Q: What does HSE06 give for the (001) surface of HfTaAg (space group P4/nmm) (9.6 Å film)?
A: The electronic density of states near the Fermi level (within about 0.2 eV) is 0.975 states/eV per atom.

Q: What does HISS give for the (11-20) KInSbH surface (space group R3m) (13.6 Å film)?
A: The electron affinity (EA) is 2.6 eV.

Task: estimate the LDA result for the (001) TaV₂N surface (space group C2/m) (5.6 Å film) (remark: doubtful).
Answer: E_vac − EF 3.8 eV

Task: estimate the LDA result for neutral Pt on the Ta site in Ta₂RuPt (space group I4/mmm) (32-atom cell, from the pure elements) (remark: doubtful: it includes the strain energy of another functional's geometry).
Answer: formation energy E_f -0.3 eV

Task: estimate the r²SCAN result for SnSiGe₂ (space group Pm).
Answer: unit-cell parameter a 6.767 Å, length of lattice vector b 4.109 Å and c 7.146 Å

Task: estimate the r²SCAN result for a Ge dopant on a Si site (site 1 of 5) in SnSi₉ (space group Cm) (1 in 27).
Answer: ΔE_sub 0.0 eV

Task: estimate the r2SCAN+D3(BJ) result for a neutral vacancy on the Ga sublattice (site 1 of 2) in Ga₂AlN₃ (space group C222₁) (48-atom cell).
Answer: total spin magnetic moment of the cell 3 μ_B and max. atomic spin moment ms 0.541 μ_B

Q: What does GGA-PBEsol give for a neutral vacancy on the Mn sublattice (next to 2 Al, 6 Ga and 4 Mn) in Mn₃Ga₂Al (space group Cmmm) (36-atom cell, from the pure elements)?
A: The formation energy E_f is 0.9 eV.

Task: estimate the HSE06 result for a Ge dopant on a Bi site (site 2 of 3) in AgBi₃O₄Br₂ (space group Amm2) (1 in 9).
Answer: ΔE_sub 0.7 eV

Task: estimate the r2SCAN+SOC result for Nb₄W₃ (space group P1).
Answer: electronic density of states near the Fermi level (within about 0.4 eV) 0.782 states/eV per atom

Q: What does PET-MAD-S 1.6 (machine-learned potential) give for SrPt2In3 (space group Cmcm)?
A: The bulk modulus is 83 GPa.

Q: What does r2SCAN+D3(BJ) give for a neutral vacancy on the F sublattice (site 2 of 3) in PdF₅ (space group C2/c) (36-atom cell)?
A: The electronic density of states near the Fermi level (within about 0.4 eV) is 0.833 states/eV per atom.

Task: estimate the MS1 result for the (10-10) ZrTiSn surface (space group P-62m) (19.3 Å film).
Answer: E_vac − EF 3.7 eV

Task: estimate the HSE06 result for a neutral Pt vacancy (site 1 of 5) in VPt12Au3 (space group P4/mmm) (32-atom cell, from the pure elements) (remark: doubtful: it includes the strain energy of another functional's geometry).
Answer: formation energy E_f 1.4 eV

Q: What does r2SCAN-L give for Zn2Ga2Al3 (space group P-1)?
A: The electronic density of states near the Fermi level (within about 0.4 eV) is 0.364 states/eV per atom.

Task: estimate the r²SCAN result for the (11-20) MgLa₂NbO₆ surface (space group R-3) (5.7 Å film).
Answer: E_vac − E_VBM 3.1 eV